Computed values

1. CsZnVCl6 (C2, #5): r2SCAN+U+rVV10 shifted to the HSE06 gap principal index of refraction at λ = 589 nm with vibration direction 30° from c 1.73, RI at 589 nm (vibration direction 32° from a) 1.76, refractive index at 589 nm for light polarized at 7° to b 1.76
2. C24H32N2O4 (P-1, #2): r2SCAN+rVV10 effective mass of electrons at an angle of 15° to [10−1] 1.6 m_e, effective mass of electrons at an angle of 8° to [101] 8.1 m_e